AlInO2 (R-3m, #166) was studied in r2SCAN meta-GGA, where its root-mean-square displacement of In along one axis at 298 K equals 0.073 Å, its root-mean-square displacement of Al along one axis at 298 K equals 0.059 Å and its root-mean-square displacement of O along one axis at 298 K equals 0.063 Å.

Within r2SCAN+U, CoDy2O14S2Te2 (P-1, #2) is found to have a root-mean-square displacement of Dy along one axis at 298 K of 0.081 Å, a root-mean-square displacement of Co along one axis at 298 K of 0.084 Å, a root-mean-square displacement of Te along one axis at 298 K of 0.084 Å, a root-mean-square displacement of S along one axis at 298 K of 0.085 Å and a root-mean-square displacement of O along one axis at 298 K of 0.110 Å.

Within r2SCAN+rVV10, NaCl-type SeSr is found to have a root-mean-square displacement of Sr along one axis at 298 K of 0.097 Å and a root-mean-square displacement of Se along one axis at 298 K of 0.096 Å.

RbMgAuSe2 (Cmme) was studied in r2SCAN+rVV10, where its root-mean-square displacement of Rb along one axis at 298 K equals 0.179 Å, its root-mean-square displacement of Mg along one axis at 298 K equals 0.153 Å, its root-mean-square displacement of Au along one axis at 298 K equals 0.161 Å and its root-mean-square displacement of Se along one axis at 298 K equals 0.145 Å.

Within r2SCAN meta-GGA, Mg2N3Ta (Cmc2_1, #36) is found to have a root-mean-square displacement of Mg along one axis at 298 K of 0.078 Å, a root-mean-square displacement of Ta along one axis at 298 K of 0.060 Å and a root-mean-square displacement of N along one axis at 298 K of 0.076 Å.

Within r2SCAN meta-GGA, BaCuO4 (P-1, #2) is found to have a root-mean-square displacement of Ba along one axis at 298 K of 0.104 Å, a root-mean-square displacement of Cu along one axis at 298 K of 0.101 Å and a root-mean-square displacement of O along one axis at 298 K of 0.125 Å.

Within r2SCAN meta-GGA, melilite-type Be2Nd2O7Si is found to have a root-mean-square displacement of Nd along one axis at 298 K of 0.061 Å, a root-mean-square displacement of Be along one axis at 298 K of 0.072 Å, a root-mean-square displacement of Si along one axis at 298 K of 0.056 Å and a root-mean-square displacement of O along one axis at 298 K of 0.072 Å.

Within r2SCAN meta-GGA, La3CuO2S3 (Pnma) is found to have a root-mean-square displacement of La along one axis at 298 K of 0.078 Å, a root-mean-square displacement of Cu along one axis at 298 K of 0.108 Å, a root-mean-square displacement of O along one axis at 298 K of 0.083 Å and a root-mean-square displacement of S along one axis at 298 K of 0.088 Å.